Calculated properties

Calculations on transition state 2 of the aqueous-phase Ge(OH)3-OGe(OH)3 + HBr reaction (Ge–O scission, cluster model of GeO2) (3 further explicit waters, etchant at 1 mol/L, its parts already together, associative path; at this point: H transfer) with B3LYP-D4/C-PCM yield a Ge-O distance (bond to the leaving group) of 1.910 Å and a magnitude of the imaginary frequency of 505 cm-1.